First-principles data

## Si: silicon with 2 Si added, structure 945002
PBEsol results
energy from the start: -0.25 eV

## ZrO2: monoclinic ZrO2 with 1 Nb added, and 1 O and 1 Zr removed, in charge state +1, structure 46653a
PBEsol results
energy from the start: -0.51 eV